Simulation summary

Formula & Space group & Case & Theory & Result \\
\hline
Zn3Sb2 & P-1 & (100) surface, 8.4 Å film & WC & VBM depth below vacuum 4.29 eV \\
Ta5W4Ru & - & (110)-oriented film, ca. 9 Å thick, outermost ruthenium exchanged for cobalt & DFT-PBEsol & electron work function 4.78 eV \\
La2RuFeSi4 & Amm2 & (010)-oriented surface, d_slab = 4.2 Å & DFT-HSE06 & calculated E_gap 0.00 eV \\
chalcopyrite ZnSiAs2 & I-42d & Hg_Zn center, sublattice concentration 1/16 & DFT-HSE06 & energy of substitution 0.95 eV \\